Simulation summary

BEEF-vdW on rev-vdW-DF2 geometries predicts that an ordered monolayer of the phosphonic acid C4H11O3P (R-PO(OH)2 → RPO3H* + ½ H2, R = butyl) on bare Al(111) substrate (remark: this kind of calculation missed its lab check) has a surface density that minimises the energy per adsorbed molecule (3.63, 4.15 and 4.84 compared) of 4.15 molecules/nm². BEEF-vdW on rev-vdW-DF2 geometries gives an ordered monolayer of the phosphonic acid C12H24F3O3P (R-PO(OH)2 → RPO3H* + H*, R = 12,12,12-trifluorododecyl, H* on a surface anion) on clean wurtzite ZnO(10-10) (remark: this kind of calculation missed its lab check; at one density or more, protons moved, so the layer isn't quite the equation's product) a surface density that minimises the energy per adsorbed molecule (2.39, 2.98 and 3.98 compared) of 2.39 molecules/nm².